crystal	space group	theory	atomic volume [A^3/atom]
RuIr3Pt2Ni2Si8	Cm	PET-OMat-S (machine-learned potential)	13